Simulation summary

BaInTe3Tl3 (Fmm2, orthorhombic) by r2SCAN+rVV10 => net moment 0.0 μB per atom
GeS2Sn (Pmc2_1, orthorhombic) by optB86b-vdW => net moment 0.0 μB per atom
H3Br4O2Cl (P1) by HSE06+D3 => net moment 0.0 μB per atom
MgPt2Al (Fm-3m) by r2SCAN => net moment 0.0 μB per atom
GeSe3SrTh2 (Cc, monoclinic) by r2SCAN+rVV10 => net moment 0.0 μB per atom
FeGaRh2O6 (P-6m2) by r2SCAN+U => net moment 0.0 μB per atom
Ca2InLi (Cmcm, orthorhombic) by r2SCAN => net moment 0.0 μB per atom
BiO2 (C2/c, monoclinic) by r2SCAN => net moment 0.0 μB per atom
BaHgTl (P6_3/mmc, hexagonal) by r2SCAN => net moment 0.0 μB per atom
LaPbSe6Tl (I4cm, tetragonal) by r2SCAN => net moment 0.0 μB per atom
Rb2Te (P-62m, hexagonal) by r2SCAN+rVV10 => net moment 0.0 μB per atom
B2CdO4 (Pca2_1, orthorhombic) by r2SCANh => net moment 0.0 μB per atom
TbNiGa (Pnma) by PBE (remark: 4f moments left out) => net moment 0.0 μB per atom
Li2VO2F (P-3m1) by r2SCAN+U => net moment 0.0 μB per atom
Ba2Mn3As4 (Amm2) by r2SCAN => net moment 0.0 μB per atom
H6LaNaRu (F-43m, cubic) by r2SCAN => net moment 0.0 μB per atom
AsFe2O5 (I4_1md, tetragonal) by r2SCAN => net moment 0.0 μB per atom
CdKMn2O8 (R-3, rhombohedral) by r2SCAN => net moment 0.1 μB per atom
CrLaO6Os (P-31c, trigonal) by r2SCAN+rVV10 (remark: the magnetic order is undecided) => net moment 0.6 μB per atom
Bi4CaLa2Pt3 (I-42d, tetragonal) by r2SCAN => net moment 0.0 μB per atom
Br11Cu4Rb4 (P4/mmm, tetragonal) by r2SCAN+rVV10 => net moment 0.0 μB per atom
KAg5Nb2O8 (P-4) by r2SCAN => net moment 0.0 μB per atom
MnFeO2(OH)2 (Fdd2) by r2SCAN => net moment 0.0 μB per atom
antiperovskite Ca3OPb (Pm-3m, cubic) by r2SCAN => net moment 0.0 μB per atom